Ir(111) (clean surface), surface Ir atom (bonded to 9 Ir, and to O of the adsorbate; level with the adsorbate-free surface's top heavy atom; one of 2 alike) beside intact adsorbed acetylacetone (enol), areal coverage of 0.98 per square nanometer | r2SCAN ΔSCF on r2SCAN+rVV10 geometries (remark: its lab check passed, but had no case like this) | core-level Ir 4f7/2 binding energy (from the Fermi level, calibrated to one measured line) 60.49 eV | core-level Ir 4f7/2 binding-energy shift (relative to the substrate's own line) -0.32 eV | initial-state part of the Ir 4f7/2 shift (relative to the substrate's own line) -0.31 eV | final-state (screening) part of the Ir 4f7/2 shift (relative to the substrate's own line) -0.01 eV